First-principles data

| formula | space group | system | theory | ΔE (PBEsol) with respect to the trial's reported lower-lying structure [meV per atom] |
|---|---|---|---|---|
| NbAsO5 | P-1 | compare: structure | PBEsol against the same structure relaxed again | 62 |